Simulation summary

| formula | symmetry | case | functional | remark | result |
|---|---|---|---|---|---|
| Sc2Ge2Te7 | C2/m | - | r2SCAN | - | crystallographic density Dx 4.860 g/cc; mean NN distance 2.670 Å; lattice parameter a 9.717 Å; lattice parameter b 12.00 Å; c-axis length 6.757 Å; angle β between the conventional lattice vectors a and c 101.9 deg |
| Mn5In | Cmmm | - | BEEF-vdW | doubtful | density of states N(E) averaged over approximately EF ± 0.2 eV 0.989 states/eV per atom; spin polarization around the Fermi energy -2.26 %; largest atomic spin magnetic moment 3.088 μ_B |
| MgCd₂ZnS₄ | P-42m | - | PBEsol | - | εs 8.7 |
| InGaSSe | - | ultrathin sheet | WC | - | harmonic mean of the directional hole effective masses 0.647 m_0 |